DFT results

* elemental silicon (Si), C_Si-Sb_Si, charge 0, spin 1/2, about C3v symmetry, nucleus: Si with 4 Si at 2.36 Å, 8.08 Å from the atom with the most spin, mean of 3 alike: r2SCAN on HSE06 geometries (remark: the isotropic part lacks core polarization) ²⁹Si a_iso -21.1 MHz, ²⁹Si anisotropic HFCC A_aniso (A∥ = A_iso + 2A_aniso) -1.19 MHz
* β-trisilicon tetranitride [P6_3/m, no. 176], Fe_i, charge +1, spin 3/2, about S6 symmetry, nucleus: Si with 4 N at 1.72 to 1.75 Å, 2.8 Å from the atom with the most spin, mean of 6 alike: DD-PBE0 on HSE06 geometries (remark: the isotropic part lacks core polarization) ²⁹Si a_iso -0.17 MHz, ²⁹Si anisotropic HFCC A_aniso (A∥ = A_iso + 2A_aniso) -0.56 MHz
* 3C-carborundum [F-43m, no. 216], V_C-V_Si, 3C polytype, charge -1, spin 1/2, about Cs symmetry, nucleus: Si with 4 C at 1.83 to 1.91 Å, 1.83 Å from the atom with the most spin, mean of 2 alike: DD-PBE0 on HSE06 geometries (remark: the isotropic part lacks core polarization) ²⁹Si a_iso 27.1 MHz, ²⁹Si anisotropic HFCC A_aniso (A∥ = A_iso + 2A_aniso) 0.84 MHz